Calculated properties

1. Ag2SnSiTe4(001) surface (Fmm2, #42), terminated by half a plane of Ag, with 2 Te beneath: r²SCAN+rVV10 mean surface energy γ 0.30 J m-2, average isotropic surface stress (positive = tensile) 0.0 N/m
2. TbPtIn(11-21) surface (P-62m, #189), PtIn-terminated, with Tb beneath and, on the other side, terminated by 2 Pt, with 2 Tb beneath: DFT-r2SCAN mean surface energy γ 1.17 J m-2, average isotropic surface stress (positive = tensile) 1.3 N/m
3. Pr4Bi3 (I-43d), (110) surface, ending in half a plane of Bi over Pr: r²SCAN+rVV10 mean surface energy γ 1.00 J m-2, average isotropic surface stress (positive = tensile) 0.4 N/m
4. Ta4VMn5(100) surface (P4/mmm, #123), Ta4V-terminated, with 5 Mn beneath and, on the other side, terminated by 5 Mn, with Ta4V beneath: DFT-r2SCAN mean surface energy γ 2.57 J m-2, average isotropic surface stress (positive = tensile) 2.7 N/m
5. YNiAl4Ge2 (R-3m), (10-11) surface, ending in Y over Al and, on the other side, ending in Al over Ge: DFT-r2SCAN mean surface energy γ 1.45 J m-2, average isotropic surface stress (positive = tensile) 1.0 N/m
6. ZrV6P4(20-21) surface (P-6m2, #187), VP-terminated, with 3 V beneath and, on the other side, P-terminated, with 2 P beneath: DFT-r2SCAN mean surface energy γ 1.86 J m-2, average isotropic surface stress (positive = tensile) 1.1 N/m
7. YNiGa(100) surface (Pnma, #62), Ga-terminated, with Ni beneath and, on the other side, Y-terminated, with Y beneath: DFT-r2SCAN mean surface energy γ 1.52 J m-2, average isotropic surface stress (positive = tensile) 1.0 N/m
8. Sr2CoOsO6 (I4/m), (001) surface, ending in CoOsO4 over Sr2O2 and, on the other side, ending in Sr2O2 over CoOsO4: DFT-r2SCAN mean surface energy γ 1.23 J m-2, average isotropic surface stress (positive = tensile) 1.9 N/m